DFT results

| crystal | symmetry | functional | volume per atom [Å^3/atom] |
|---|---|---|---|
| Sr2AlO3Cl | P4/nmm, tetragonal | r2SCAN+rVV10 | 14.9 |